DFT results

DD-PBE0 on HSE06 geometries predicts that S on O's site next to Ti on Hf's site in monoclinic HfO2 [P21/c] (charge -1, spin 1/2, on the O site with 3 Hf at a mean 2.08 Å, about C1 symmetry, nucleus: Ti with 5 O at 1.91 to 2.20 Å and 1 S at 2.31 Å, part of the defect and with the most spin) has a net spin on the atom (in its Voronoi cell) of 0.885 electrons.
DD-PBE0 on HSE06 geometries predicts that a silicon antisite on the carbon site next to a silicon antisite on the carbon site (Si_C–Si_C) in 4H-SiC (4H polytype, charge +1, spin 1/2, on the hexagonal site of C and the hexagonal site of C, about Cs symmetry, nucleus: Si with 4 Si at 2.17 to 2.22 Å, part of the defect and with the most spin, mean of 2 alike) has a net spin on the atom (in its Voronoi cell) of 0.164 electrons.